Calculated properties

When WCl5 adsorbed on bare bixbyite-structured In2O3(111) (molecular adsorbate, areal density 0.56 nm⁻²) is calculated with r²SCAN+rVV10 (remark: the gap nearly closes, so it's sensitive to the cell and method; at best metastable, as a reacted form is lower in r2SCAN+rVV10), the shortest Cl-In bond length between adsorbate and surface is 2.58 Å, the shortest W-O bond length between adsorbate and surface is 1.82 Å and the largest change in W–Cl bond distance upon adsorption is 0.350 Å.